When Os_Zn in zinc oxide (spin-3/2 center with charge +1, near-Cs symmetry) is calculated with HSE06 (remark: the ground state is unsure), the net spin on all the O atoms is 0.68 electrons, the net spin on all the Os atoms is 2.21 electrons and the net spin on all the Zn atoms is 0.11 electrons.
We ran r²SCAN on HSE06 geometries on titanium-site vanadium in anatase titanium dioxide (I41/amd, tetragonal) (q = +2, S = 1/2, approximately C1 symmetry) (remark: a lower, rearranged state exists) and found that its net spin on all the O atoms is 1.08 electrons, its net spin on all the Ti atoms is -0.05 electrons and its net spin on all the V atoms is -0.03 electrons.
We ran HSE06 on Os_Zr in monoclinic zirconium dioxide (spin-1 center in the +2 charge state, symmetry close to C1) and found that its net spin on all the O atoms is 0.63 electrons, its net spin on all the Os atoms is 1.35 electrons and its net spin on all the Zr atoms is 0.02 electrons.
We ran DD-PBE0 on HSE06 geometries on Os_Ti in tetragonal STO (q = +3, S = 1/2, approximately C1 symmetry) (remark: some of the distortion may be the host's own) and found that its net spin on all the O atoms is 0.40 electrons, its net spin on all the Os atoms is 0.58 electrons, its net spin on all the Sr atoms is 0.01 electrons and its net spin on all the Ti atoms is 0.01 electrons.